Simulation summary

PBE predicts that a (11-20)-oriented surface of beta-disodium disulfide (film thickness 8.9 Å) (remark: doubtful: it includes the strain energy of another functional's geometry) has a specific surface energy of 0.43 J/m2.
PBEsol predicts that the (11-20) surface of CdInAlO4 [R3m] (8.3 Å film) has a specific surface energy of 0.94 J/m2.
rigid-ion Morse (force field) gives a (11-20)-oriented surface of MgZn₂O₃ [P3m1, trigonal] (film thickness 9.7 Å) a specific surface energy of 1.28 J/m2.
PBEsol predicts that a (100)-oriented surface of PbZnPF [P4/nmm, tetragonal] (film thickness 5.9 Å) has a specific surface energy of 0.59 J/m2.
PET-OMat-S (machine-learned potential) predicts that a (010)-oriented surface of In₂GaN₂As [Imm2, orthorhombic] (film thickness 3.7 Å) has a specific surface energy of 0.48 J/m2.
PBEsol predicts that the (010) surface of InGaSb2 [Cm] (8.6 Å film) has a specific surface energy of 0.46 J/m2.
PBE gives the (11-20) surface of Hg2SSe [P3m1] (4.3 Å film) (remark: doubtful: it includes the strain energy of another functional's geometry) a specific surface energy of 0.08 J/m2.
r2SCAN+SOC gives the (11-20) surface of ScTaC2 [R-3m] (9.5 Å film) (remark: doubtful: it includes the strain energy of another functional's geometry) a specific surface energy of 3.30 J/m2.
PET-OMAD-S+D3(BJ) (machine-learned potential) predicts that the (11-20) surface of Al5P3As2 [R3m] (5.9 Å film) has a specific surface energy of 1.22 J/m2.
PBE gives the (110) surface of Si2SnGe [P4/mmm] (8.2 Å film) a specific surface energy of 0.39 J/m2.
MACE-MPA-0 (machine-learned potential) predicts that a (110)-oriented surface of FeNiZnSn [P4mm, tetragonal] (film thickness 8.6 Å) has a specific surface energy of 0.53 J/m2.
PBEsol gives a (100)-oriented surface of InGaAlAs₃ [Imm2, orthorhombic] (film thickness 4.1 Å) a specific surface energy of 0.56 J/m2.
PET-OMAD-S (machine-learned potential) gives a (001)-oriented surface of NbW₂Si₆ [C2/m, monoclinic] (film thickness 18.1 Å) a specific surface energy of 2.71 J/m2.
MACE-MPA-0 (machine-learned potential) gives the (100) surface of TiPtSi2 [Pmn21] (4.0 Å film) a specific surface energy of 1.17 J/m2.
PBEsol gives a (001)-oriented surface of orthorhombic chromium monoboride (film thickness 15.9 Å) a specific surface energy of 4.33 J/m2.
revPBE predicts that a (100)-oriented surface of Sr₃Hg₂ [P4/mbm, tetragonal] (film thickness 13.7 Å) (remark: doubtful: it includes the strain energy of another functional's geometry) has a specific surface energy of 0.43 J/m2.